Computed values

α-quartz SiO2 (P3221), interstitial H next to interstitial O, charge 0, C1 symmetry by HSE06 at r2SCAN's lattice => H···O distance from the defect H atom to the nearest acceptor it points toward 1.866 Å, length of the defect's O-H bond 0.976 Å
alpha-Al₂O₃, Cl–H defect pair (Cl_{O}–Hᵢ), charge +2, C1 symmetry, atom: the defect's H, with 1 O as neighbours by DFT (r2SCAN) => H···A distance (A = nearest acceptor faced by O–H, here O) 1.73 Å, O···O distance to the nearest acceptor that the O–H bond points toward 2.71 Å, O-H···O angle to the nearest acceptor that the O-H bond points toward 170 °